Calculated properties

| Crystal | Case | Method | Remark | a_iso(¹¹B) [MHz] | b(¹¹B) (A∥ = a + 2b) [MHz] | ¹¹B nuclear quadrupole coupling eQV_zz/h [MHz] | net spin within the atom's Voronoi cell [electrons] |
|---|---|---|---|---|---|---|---|
| zinc-blende boron nitride | B-on-N antisite, charge +1, spin 1/2, about Cs symmetry, nucleus: B with 4 N at 1.55 to 1.59 Å, 3.85 Å from the atom with the most spin | DD-PBE0 on HSE06 geometries | the ground state is unsure | 8.06 | 2.09 | 0.53 | 0.015 |
| beta-trisilicon tetranitride | Si-on-N antisite paired with B on the Si site, charge +1, spin 1/2, on the N site with 3 Si at a mean 1.73 Å, about C1 symmetry, nucleus: B with 3 N at 1.51 to 1.55 Å and 1 Si at 2.17 Å, part of the defect, 2.17 Å from the atom with the most spin | DD-PBE0 on HSE06 geometries | - | -3.48 | 10.5 | 1.81 | 0.145 |